orthorhombic I4 Li1 Na2 Tl1 (space group Cmmm, #65) / HSE06 hybrid DFT / theoretical energy band gap: 3.6 eV